We ran LAK on CoAl6Ge2 in P-6 (remark: doubtful: it includes the strain energy of another functional's geometry) and found that its relative energy vs. the P-62m ordering with 50% heteroatomic pairs is 94.55 meV per atom.
When As2Mg6Mn in P-62c is calculated with mBEEF (remark: not the ground state; doubtful: it includes the strain energy of another functional's geometry), the relative energy vs. the P-62m ordering with 50% heteroatomic pairs is 41.10 meV per atom.
When GeSb2Zr6 in P-62m (P-62m-ordered, unlike-pair fraction 42%) is calculated with r2SCAN-L (remark: doubtful: it includes the strain energy of another functional's geometry), the relative energy vs. the P-62m ordering with 50% heteroatomic pairs is 76.81 meV per atom.
We ran rMS-RPBEl on Bi2Hf6Sn in P-6 (remark: doubtful: it includes the strain energy of another functional's geometry) and found that its relative energy vs. the P-62m ordering with 50% heteroatomic pairs is 28.57 meV per atom.
When GeRu3Si2Zr3 in P-62c is calculated with BEEF-vdW (remark: doubtful: it includes the strain energy of another functional's geometry), the relative energy vs. the P-62m ordering with 50% heteroatomic pairs is -47.69 meV per atom.